DFT-LDA gives a 2D form of WO2Cl2 (space group Cc) (layer count 1) an ionization energy of 7.89 eV.
HSE06 hybrid DFT gives LiC2O2 (space group C2/m) a calculated widest gap near the Fermi level of 3.741 eV and a calculated gap between filled and empty levels of 3.741 eV.
DFT (PBEsol) gives Li6Be3SiGe2 (space group Imm2) a bulk modulus of 63 GPa.
PET-OMAD-S (machine-learned potential) gives an aluminum substitutional on germanium in Rh3Ge2 (space group P-3m1) (sublattice concentration 1/12) a substitution energy of -0.57 eV.